DFT results

formula	case	functional	remark	core-level F 1s binding-energy shift (relative to F bonded to C in gaseous CH3F) [eV]
a-HfO2 (6.7 OH/nm²)	F atom (bonded to C, and to Hf of the surface) of intact adsorbed CH3F, coverage 0.84 per nm²	PBEsol ΔSCF on r2SCAN+rVV10 geometries	not checked against measurements; one small patch, and a learned potential made the glass	-0.75